First-principles data

Formula & Case & Method & Remark & Result \\
\hline
conversion of the ring species cyclo[CCH$_2$CHCHCH]* to cyclo[CCHCHCHCH]* with release of H* onto Hf/N-terminated HfN(100) & - & r2SCAN+rVV10//rev-vdW-DF2 & the same calculation in rev-vdW-DF2 missed its lab check & forward activation barrier from the adsorbed reactant 0.79 eV \\
reaction Hacac* → acac* + H* on Al/Cu-terminated η2-CuAl(001) (axes b < c < a) & Hacac: acetylacetone (enol), acac: acetylacetonate & RPBE//rev-vdW-DF2 & the surface itself rearranges & forward activation barrier from the adsorbed reactant 0.95 eV; apparent activation energy relative to the gas-phase reactant -0.09 eV \\
the reaction C2H2* → CHC* + H* on Rh(100) & - & optB88-vdW//rev-vdW-DF2 & the same calculation in rev-vdW-DF2 missed its lab check & forward activation barrier from the adsorbed reactant 0.86 eV; apparent activation energy relative to the gas-phase reactant -2.34 eV \\
the reaction AlH(CH3)I* → Al(CH3)I* + H* on Al/Cu-terminated θ-CuAl2(101) & - & rev-vdW-DF2 & this method missed its lab check & forward activation barrier from the adsorbed reactant 0.25 eV; apparent activation energy relative to the gas-phase reactant -1.40 eV \\
SiCl$_4$* → SiCl$_3$* + Cl* on Si-terminated CoSi$_2$(111) with 3.4 Cp nm⁻² preadsorbed & simulation cell of 1.49 nm² in the surface plane & optB88-vdW//rev-vdW-DF2 & the same calculation in rev-vdW-DF2 missed its lab check on clean surfaces' barriers; the barrier may be too high, as the path starts above the reactants' lowest state; the surface itself rearranges; the layer rearranges into a higher form than its reference, and a lower one may exist; the search may have missed a lower arrangement of the layer; the barrier may be too low, as DFT didn't follow the whole path & forward activation barrier from the adsorbed reactant 1.55 eV; apparent activation energy relative to the gas-phase reactant 0.96 eV \\
dissociation of WO$_2$Cl$_2$* into WOCl$_2$* and O* on the Si-terminated (112) surface of tetragonal WSi$_2$ precovered with 14.5 Si/nm² & simulation cell of 1.24 nm² in the surface plane & r2SCAN+rVV10//rev-vdW-DF2 & the same calculation in rev-vdW-DF2 missed its lab check on clean surfaces' barriers; the surface itself rearranges; the saddle has no imaginary mode on a rigid slab; the search may have missed a lower arrangement of the layer; the saddle is mainly another motion than the bond's breaking & forward activation barrier from the adsorbed reactant 0.72 eV \\
reaction Ni(Me-amd)2* → Ni(CH3NC(CH3)NCH2)(Me-amd)* + H* on Ni/Si-terminated NiSi(111) precovered with 3.9 CH3 per nm² & 1.54 nm² cell, Me-amd: N,N'-dimethylacetamidinate & optB88-vdW//rev-vdW-DF2 & the same calculation in rev-vdW-DF2 missed its lab check on clean surfaces' barriers; the layer rearranges into a higher form than its reference, and a lower one may exist & forward activation barrier from the adsorbed reactant 1.09 eV; apparent activation energy relative to the gas-phase reactant -2.30 eV; ΔE$_a$,app (covered − clean), with gas-phase reference states 1.24 eV \\
CHOH(ads) → CH(ads) + OH(ads) on Ni$_2$Al$_3$(10-11) with Al termination & - & RPBE//rev-vdW-DF2 & - & forward activation barrier from the adsorbed reactant 0.30 eV \\
the reaction HCOOH* → HCO* + OH* on Ru(10-15) precovered with 2.2 tmm per nm² & 1.35 nm² cell, tmm: trimethylenemethane & RPBE//rev-vdW-DF2 & the layer rearranges into a lower form than its reference; an adsorbed state may be short-lived; the layer has a lower arrangement that the search missed; counts from the reactant's rearranged layer; the search may have missed a lower arrangement of the layer & forward activation barrier from the adsorbed reactant 0.37 eV \\
cyclo[C(CH$_2$CH$_3$)(O)CHCCHCH]_ads → cyclo[C(CH$_2$CH$_3$)(O)CHCCCH]_ads + H_ads at the iridium (100) surface & - & optB88-vdW//rev-vdW-DF2 & the same calculation in rev-vdW-DF2 missed its lab check & forward activation barrier from the adsorbed reactant 0.54 eV \\
surface reaction CCHCC_ads → CCCC_ads + H_ads on RuAl(110), Al/Ru termination & - & rev-vdW-DF2 & this method missed its lab check & forward activation barrier from the adsorbed reactant 1.10 eV \\
the reaction SiH3OC(CH3)(CHC(CH3)(O))* → acac* + SiH3* on Pt(111) & acac: acetylacetonate & optB88-vdW//rev-vdW-DF2 & the same calculation in rev-vdW-DF2 missed its lab check; a lower, chelated state may have been missed; the path may rise further; it probably has a faster way to split; only an estimate, as no saddle converged; further bonds break past the saddle; the top lies below the separated reactants or products & forward activation barrier from the adsorbed reactant -0.02 eV \\
reaction Cu(hfac)(vtms)* → Cu(CF3C(O)CC(CF3)O)(vtms)* + H* on Cu(111) & hfac: hexafluoroacetylacetonate, vtms: vinyltrimethylsilane, SiC5H12 & RPBE//rev-vdW-DF2 & the reactant is unbound in this method, so this means little & forward activation barrier from the adsorbed reactant 2.83 eV \\
the reaction MoHCp(CO)3* → MoCp(CO)3* + H* on Mo(110) precovered with 11.4 O per nm² & 1.75 nm² cell & optB88-vdW//rev-vdW-DF2 & the same calculation in rev-vdW-DF2 missed its lab check on clean surfaces' barriers; a bond is so stretched that an adsorbate may be little more than its pieces; it may split as it lands; the layer has a lower arrangement that the search missed & forward activation barrier from the adsorbed reactant 0.66 eV \\
Al(CH$_2$CHCH$_2$)(CH$_3$)$_2$(ads) → Al(CH$_2$CHCH$_2$)(CH$_3$)(ads) + CH$_3$(ads) on NiAl(100) with Al termination & - & RPBE//rev-vdW-DF2 & - & forward activation barrier from the adsorbed reactant 0.41 eV; apparent activation energy relative to the gas-phase reactant -0.98 eV \\
reaction Si2H6* → 2 SiH3* on Si-terminated PtSi(011) (axes b < a < c) precovered with 3.8 CH2CHCH2 per nm² & simulation cell of 1.58 nm² in the surface plane & r2SCAN+rVV10//rev-vdW-DF2 & the same calculation in rev-vdW-DF2 missed its lab check on clean surfaces' barriers; the barrier may be too high, as the path starts above the reactants' lowest state & forward activation barrier from the adsorbed reactant 1.27 eV; reverse activation barrier from the separately adsorbed products 2.04 eV; apparent activation energy relative to the gas-phase reactant 0.89 eV; ΔE$_a$,app (covered − clean), with gas-phase reference states 0.78 eV \\
the reaction Mo(PF3)6* → Mo(PF3)5* + PF3* on Si-terminated tetragonal MoSi2(112) precovered with 2.4 Cl per nm² & 1.65 nm² cell & optB88-vdW//rev-vdW-DF2 & the same calculation in rev-vdW-DF2 missed its lab check on clean surfaces' barriers & forward activation barrier from the adsorbed reactant 1.48 eV; apparent activation energy relative to the gas-phase reactant 0.59 eV; ΔE$_a$,app (covered − clean), with gas-phase reference states 0.08 eV \\
CH$_2$CHCH$_2$* dissociation to CH$_2$CCH$_2$* + H* on the (111) face of Si-terminated NiSi$_2$ carrying 5.2 CH$_3$ per nm² & simulation cell of 1.15 nm² in the surface plane & r2SCAN+rVV10//rev-vdW-DF2 & the same calculation in rev-vdW-DF2 missed its lab check on clean surfaces' barriers & forward activation barrier from the adsorbed reactant 1.17 eV; reverse activation barrier from the separately adsorbed products 1.09 eV; ΔE$_a$,app (covered − clean), with gas-phase reference states 0.45 eV \\
NbF$_5$* dissociation to NbF$_4$* + F* on the (10-12) face of Si-terminated NbSi$_2$ carrying 6.5 CH$_3$ per nm² & simulation cell of 1.53 nm² in the surface plane & r2SCAN+rVV10//rev-vdW-DF2 & the same calculation in rev-vdW-DF2 missed its lab check on clean surfaces' barriers; the surface itself rearranges; an adsorbed state may be short-lived; the layer rearranges into a higher form than its reference, and a lower one may exist; may include a further rebuilding of the surface; only an estimate, as no saddle converged & forward activation barrier from the adsorbed reactant 0.94 eV \\
AlClI(ads) → AlCl(ads) + I(ads) on Al-terminated D023-ZrAl$_3$(110) & - & r2SCAN+rVV10//rev-vdW-DF2 & the same calculation in rev-vdW-DF2 missed its lab check & forward activation barrier from the adsorbed reactant 0.12 eV \\
surface reaction Ti(CH$_3$)Cl$_3$(ad) → Ti(CH$_3$)Cl$_2$(ad) + Cl(ad) on the Si termination of C54-TiSi$_2$(111) in the presence of 17.6 preadsorbed H atoms per nm² & simulation cell of 1.36 nm² in the surface plane & optB88-vdW//rev-vdW-DF2 & the same calculation in rev-vdW-DF2 missed its lab check on clean surfaces' barriers; the surface itself rearranges; the layer rearranges into a higher form than its reference, and a lower one may exist; it may split as it lands; the layer has a lower arrangement that the search missed; the barrier may be far too high, as the path may not begin at the reactant's lowest pose; the saddle has no imaginary mode on a rigid slab; the search may have missed a lower arrangement of the layer; may include a further rebuilding of the surface & forward activation barrier from the adsorbed reactant 0.88 eV \\
dissociation of adsorbed SiFI$_2$ into SiFI* and I* on Si-terminated Mo$_5$Si$_3$(110) & - & rev-vdW-DF2 & this method missed its lab check; further bonds break past the saddle & forward activation barrier from the adsorbed reactant 0.07 eV \\
SiClF$_2$* → SiClF* + F* on Si-terminated HfSi(210) (b < c < a) & - & RPBE//rev-vdW-DF2 & - & forward activation barrier from the adsorbed reactant 0.28 eV \\
reaction Zn(iPr-amd)(C2H5)* → Zn(iPr-amd)* + C2H5* on Co(0001) & iPr-amd: N,N'-diisopropylacetamidinate & rev-vdW-DF2 & this method missed its lab check & forward activation barrier from the adsorbed reactant 0.43 eV; apparent activation energy relative to the gas-phase reactant -1.79 eV \\